Simulation summary

| Compound | Case | Functional | Remark | Result |
|---|---|---|---|---|
| loss of one H atom from adsorbed SiH4 to the Mo(110) surface, leaving SiH3* and H*, at a fluorine precoverage of 10.7 atoms per nm² | periodic surface cell of 1.12 square nanometres | rev-vdW-DF2 | this method missed its lab check on clean surfaces' barriers; the layer rearranges into a higher form than its reference, and a lower one may exist; an adsorbed state may be short-lived; the layer has a lower arrangement that the search missed; the top lies below the separated reactants or products | E_a of the reverse step, with the products adsorbed apart as the reference 0.97 eV |
| SiH3Cl(a) → SiH2Cl(a) + H(a) on Si-terminated t-MoSi2(112) predosed to a coverage of 14.5 F atoms/nm² | periodic surface cell of 1.24 square nanometres | r2SCAN+rVV10//rev-vdW-DF2 | the same calculation in rev-vdW-DF2 missed its lab check on clean surfaces' barriers; the surface itself rearranges; the layer rearranges into a higher form than its reference, and a lower one may exist; the layer has a lower arrangement that the search missed; may include a further rebuilding of the surface | E_a of the reverse step, with the products adsorbed apart as the reference 1.57 eV |
| reaction TiCpCl3* → TiCpCl2* + Cl* on Si-terminated C54-TiSi2(111) precovered with 18.4 Si per nm² | periodic surface cell of 1.36 square nanometres | rev-vdW-DF2 | this method missed its lab check on clean surfaces' barriers; the surface itself rearranges; the layer rearranges into a lower form than its reference; an adsorbed state may be short-lived; the layer is metastable; only an estimate, as no saddle converged; a reactant or product has no intact minimum | E_a of the reverse step, with the products adsorbed apart as the reference 1.43 eV |
| NH(ads) → H(ads) + N(ads) on Rh(111) at 4.0 nm⁻² C precoverage | periodic surface cell of 1.01 square nanometres | rev-vdW-DF2 | this method missed its lab check on clean surfaces' barriers | E_a of the reverse step, with the products adsorbed apart as the reference 0.85 eV; ΔE_a,app (covered − clean), with gas-phase reference states 0.36 eV |
| Langmuir–Hinshelwood step H2* + O* → OH* + H* on the (0001) surface of Ru precovered with 11.8 O per nm² | periodic surface cell of 1.02 square nanometres | rev-vdW-DF2 | this method missed its lab check on clean surfaces' barriers | E_a of the reverse step, with the products adsorbed apart as the reference 1.48 eV |
| I loss from adsorbed SiI3 to give SiI2* and I* on the Co/Si termination of CoSi(100) after preadsorption of 7.7 O atoms nm⁻² | periodic surface cell of 1.17 square nanometres | RPBE//rev-vdW-DF2 | the surface itself rearranges; the layer rearranges into a lower form than its reference; the layer rearranges into a higher form than its reference, and a lower one may exist; the layer has a lower arrangement that the search missed; the saddle has no imaginary mode on a rigid slab | E_a of the reverse step, with the products adsorbed apart as the reference 0.00 eV |
| reaction CO* → C* + O* on Al/Ni-terminated NiAl(110) precovered with 8.5 CO per nm² | periodic surface cell of 0.94 square nanometres | rev-vdW-DF2 | this method missed its lab check on clean surfaces' barriers; the surface itself rearranges; the barrier may be too high, as the path starts above the reactants' lowest state; the saddle has no imaginary mode on a rigid slab; the saddle is mainly another motion than the bond's breaking | E_a of the reverse step, with the products adsorbed apart as the reference 1.87 eV |